When conduction electrons in CdInPS (No. 160) is calculated with r2SCAN + spin-orbit coupling, the Seebeck coefficient at 600 K (doping 1e+18 per cm³) is -312 μV/K, the Seebeck coefficient at 600 K (doping 1e+19 per cm³) is -138 μV/K and the Seebeck coefficient at 600 K (doping 1e+20 per cm³) is -45 μV/K.
We ran r2SCAN on ZnCO<sub>3</sub> (No. 62) and found that its isochoric specific heat at 298 K is 0.625 J/(g K).